DD-PBE0 on HSE06 geometries predicts that the Zn(Ga)–Zn(Ga) pair in GaInO4Zn [P2/m] (Ga and Zn ordered in rows, charge 0, spin 1, about C2h symmetry, nucleus: In with 6 O at 2.16 to 2.21 Å, 3.27 Å from the atom with the most spin, mean of 2 alike) (remark: the isotropic part lacks core polarization) has an A_iso(¹¹⁵In) of -7.88 MHz and a ¹¹⁵In dipolar hyperfine coupling T (A∥ = A_iso + 2T) of -0.05 MHz.

PBEsol on HSE06 geometries predicts that a Fe(In) center in bixbyite In2O3 (charge +1, spin 2, on the In site with 6 O at a mean 2.19 Å, about C2 symmetry, nucleus: In with 6 O at 2.12 to 2.39 Å, 3.85 Å from the atom with the most spin, mean of 2 alike) (remark: the isotropic part lacks core polarization) has an A_iso(¹¹⁵In) of 3.42 MHz and a ¹¹⁵In dipolar hyperfine coupling T (A∥ = A_iso + 2T) of 0.92 MHz.